Computed values

## AlGaSb2 (P-4m2)
TPSS results
calculated VBM–CBM gap: 0.49 eV